* bare InP (110) substrate, Ru atom (in O3Ru; bonded to 3 O, and to In of the surface) of reacted RuO4 (split into O3Ru (on In and P) and O (on In and P)), 0.68 nm⁻² coverage: r²SCAN ΔSCF on r²SCAN+rVV10 geometries (remark: its lab check passed, but had no case like this; its calibration, in a metal, may not carry over; other products may be lower; less sure, as electrons probably drifted into a level that the hole pulls down; less sure for a transition metal in a compound) core-level Ru 3d5/2 binding energy (from the vacuum level of the adsorbate-free surface, calibrated to one measured line) 286.14 eV
* amorphous Al₂O₃ with 7.2 OH groups/nm², Ru atom (in a molecule with no bond to the surface; bonded to 7 C) of intact adsorbed tricarbonyl(2,3-dimethylbutadiene)ruthenium, 0.90 nm⁻² coverage: PBEsol ΔSCF on r²SCAN+rVV10 geometries (remark: its lab check passed, but had no case like this; one small patch, and a learned potential made the glass; the surface is metastable, as it has a lower form; its calibration, in a metal, may not carry over; less sure for a transition metal in a compound) core-level Ru 3d5/2 binding energy (from the vacuum level of the adsorbate-free surface, calibrated to one measured line) 286.93 eV
* bare Si0.5Ge0.5(100), with buckled dimers (p(2×2)), Ru atom (bonded to H and 6 C, and to 2 Si and Ge of the surface) of intact adsorbed Ru(EtCp)2, coverage 0.82 per nm²: PBEsol ΔSCF on r²SCAN+rVV10 geometries (remark: its lab check passed, but had no case like this; one random arrangement of the alloy; partly dissociated, with a bond stretched by over 18%; its calibration, in a metal, may not carry over; less sure for a transition metal in a compound) core-level Ru 3d5/2 binding energy (from the vacuum level of the adsorbate-free surface, calibrated to one measured line) 285.19 eV
* Ru(0001) surface with a monolayer of hydrogen adsorbed at fcc hollow sites, surface Ru atom (bonded to 3 H and 9 Ru, and to Hf of the adsorbate; level with the adsorbate-free surface's top heavy atom) beside reacted Hf(OEt)4 (turned into C8H21HfO4 (with H from the slab, on Ru)), 0.63 nm⁻² coverage: r²SCAN ΔSCF on r²SCAN+rVV10 geometries (remark: its lab check passed, but had no case like this; other products may be lower) core-level Ru 3d5/2 binding energy (from the Fermi level, calibrated to one measured line) 279.74 eV, core-level Ru 3d5/2 binding-energy shift (relative to the substrate's own line) -0.26 eV, initial-state part of the Ru 3d5/2 shift (relative to the substrate's own line) -0.17 eV, final-state (screening) part of the Ru 3d5/2 shift (relative to the substrate's own line) -0.09 eV
* NiSi(010) (clean surface, Pnma indexing, b = shortest axis), Ru atom (bonded to H and 6 C, and to 2 Si and Ni of the surface) of intact adsorbed RuCp2, 0.89 nm⁻² coverage: RPBE ΔSCF on r²SCAN+rVV10 geometries (remark: its lab check passed, but had no case like this; the thin slab distorts; the surface is metastable, as it has a lower form; partly dissociated, with a bond stretched by over 18%; its calibration, in a metal, may not carry over; less sure for a transition metal in a compound) core-level Ru 3d5/2 binding energy (from the Fermi level, calibrated to one measured line) 280.03 eV